TPSS run on CuO in P4/nmm (remark: doubtful: it includes the strain energy of another functional's geometry) finished: relative energy E_rel (reference: Cmce structure) = 40.58 meV atom⁻¹
SOGGA11 run on CSe2 in Pa-3 (remark: doubtful: it includes the strain energy of another functional's geometry) finished: relative energy E_rel (reference: Cmce structure) = 887.4 meV atom⁻¹
r2SCAN+D3(BJ) run on tetragonal Br in I4/mmm (remark: doubtful) finished: relative energy E_rel (reference: Cmce structure) = 212.7 meV atom⁻¹